Simulation summary

Ti2PbSrO6 in I-42m, No. 121, +2.25% biaxial strain in the (110) plane
functional: SevenNet-0 (machine-learned potential)
mean atomic volume: 13 A^3/atom

Sn2MgSr2O7 in P-421m, No. 113
functional: r2SCAN meta-GGA
remark: doubtful
hole effective mass (harmonic mean over directions): 1.403 m_e